Calculated properties

- blue gold (AuIn2): B3LYP elastic modulus C33 60.6 GPa, elastic modulus C44 17.1 GPa, elastic modulus C66 17.1 GPa
- half-Heusler TiNiSn: PBE+D3 elastic modulus C33 242 GPa, elastic modulus C44 70.5 GPa, elastic modulus C66 70.5 GPa
- post-perovskite CaIrO3: RPBE elastic modulus C33 305 GPa, elastic modulus C44 49.4 GPa, elastic modulus C66 57.4 GPa
- cubic TlMnCl3: PBE0 elastic modulus C33 61.3 GPa, elastic modulus C44 16.2 GPa, elastic modulus C66 16.2 GPa